- Ca3Ag2Sn in P4/mmm: r2SCAN meta-GGA average DOS within approximately ±0.2 eV of the Fermi level 0.503 states/eV per atom
- AlFS in P2_1/m, #11: HSE06+D3(BJ) volume per atom 18 Å³ per atom
- NPRu in P2_1/c, #14: PET-OMat-S (machine-learned potential) volume per atom 12 Å³ per atom
- CoGe in P63/mmc, started as wurtzite: HSE06 hybrid DFT (remark: doubtful: it includes the strain energy of another functional's geometry) formation energy 0.6 eV/atom
- Al6NiTi in C2/m, #12, at 5 GPa: r2SCAN meta-GGA a-axis length 8.908 Å, b-axis lattice constant 3.859 Å, c lattice constant 7.172 Å, mass per unit volume 3.925 g/cm^3, average nearest-neighbour interatomic distance 2.590 Å, min. Ti–1NN distance 2.691 Å
- C13H16Ru in P2_12_12_1, #19: r2SCAN meta-GGA average electron effective mass 3.76 m₀
- Ag5Sc in C2/m, #12: HSE06 hybrid DFT calculated band gap 0.0 eV
- InMgSb in R3m, #160: PET-OMAD-S (machine-learned potential) (remark: without LO-TO splitting) highest optical phonon frequency at Γ 234 1/cm